compound & space group & method & remark & largest atomic moment [μB] & magnetisation [T] & size of the spin polarisation at Fermi level [%] & lead of parallel spins over the best other order [meV per magnetic atom] \\
\hline
FeNiBeSi & F$\bar{4}$3m, No. 216 & r2SCAN meta-GGA & - & 1.18 & 0.00 & 0.00 & -77 \\
Ni$_{27}$Au$_{14}$Ge$_{10}$ & P$\bar{3}$, No. 147 & r2SCAN meta-GGA & the magnetic order is undecided & 0.13 & 0.03 & 38 & 1 \\